Computed values

At the PBEsol on HSE06 geometries level, the F–La complex (FO–LaHf) in ferroelectric orthorhombic HfO₂ (charge -1, spin 1/2, on the O site with 3 Hf at a mean 2.10 Å, about C1 symmetry, nucleus: Hf with 7 O at 2.03 to 2.26 Å, 5.74 Å from the atom with the most spin) (remark: this charge is never the stable one; the electron may be partly the host's own) shows a net spin on the atom (in its Voronoi cell) of 0.005 electrons.
At the r2SCAN on HSE06 geometries level, Mg on Si's site next to O on C's site in 4H-SiC [P63mc] (4H polytype, charge -1, spin 1/2, on the hexagonal site of C and the quasi-cubic site of Si, about Cs symmetry, nucleus: C with 4 Si at 1.88 to 1.90 Å, 4.45 Å from the atom with the most spin) shows a net spin on the atom (in its Voronoi cell) of 0.022 electrons.